Simulation summary

[scalar-relativistic Hartree-Fock] neutral Cl atom interacting with a neutral Sn atom in vacuum, spin treatment: unrestricted, state: lowest found (remark: unlike r2SCAN's): number of spin-up minus spin-down electrons with the atoms 0.4 Å apart = 3
[scalar-relativistic r2SCAN] neutral Al atom interacting with a neutral Cr atom in vacuum, spin treatment: unrestricted, state: lowest found: number of spin-up minus spin-down electrons with the atoms 1.3 Å apart = 3, number of spin-up minus spin-down electrons with the atoms 2.4 Å apart = 5